LAK on r2SCAN geometries run on amorphous InGaZnO4 (cooled at 270 K/ps), Zn atom (bonded to 5 O; 3.97 Å from the defect) at an O vacancy (charge 0; the missing O was bonded to 2 In and 1 Ga; nearest metals In at 1.7 Å, In at 2.1 Å, Ga at 2.4 Å, Ga at 3.1 Å and Ga at 3.4 Å) (remark: such values missed their lab check; a learned potential made the glass; the structure isn't a minimum in HSE06) finished: nuclear quadrupole coupling constant C_Q of ⁶⁷Zn = -14.7 MHz